First-principles data

Compound, Symmetry, Case, Functional, Remark, Result
Zr3C2, P63/mmc, at 8 GPa, DFT-LDA, -, V/N 14.3 Å³/atom
AuCu2, "P-3m1, no. 164", "-3% strain along [0001], no Poisson relaxation", DFT-LDA, -, avg. NN distance rNN 2.473 angstrom; shortest Cu–X distance (X in the first shell) 2.398 angstrom; distance from Cu to its farthest first-shell neighbor 2.720 angstrom
anti-Ruddlesden-Popper Ca4Sb2O, I4/mmm, -, HSE06@PBE, -, "calculated direct gap Eg,dir 1.973 eV"
PbGe4SiN8, C2/m, -, PET-OMat-S (machine-learned potential), without LO-TO splitting, highest phonon wavenumber at q = 0 (without LO–TO splitting) 752 cm^-1
Tl-2201, "Cmce, no. 64", "-2.4% (001) biaxial strain, out-of-plane dimension fixed", PET-MAD-S 1.6 (machine-learned potential), -, strain-induced change in total energy 12.07 meV/atom; average in-plane stress (σxx + σyy)/2 (tensile > 0) -5.394 GPa
ScZnInO4, "R3m, no. 160", -, GGA-PBEsol, -, εs 13.6
RbSn2PCl6, "P4/mmm, no. 123", ε_biax = +2.4% in the (100) plane, GGA-PBEsol, -, "near-Fermi-level density of states (DOS, window half-width ≈ 0.2 eV) 1.430 states/eV per atom; strain-induced change in total energy 7.166 meV/atom; average in-plane stress (σxx + σyy)/2 (tensile > 0) 1.483 GPa"
BeS2, Cccm, +3% biaxial strain in the (001) plane, GGA-PBEsol, -, distance from S to its farthest first-shell neighbor 2.124 angstrom; lattice strain Δd/d0 of the (001) planes -2.330 %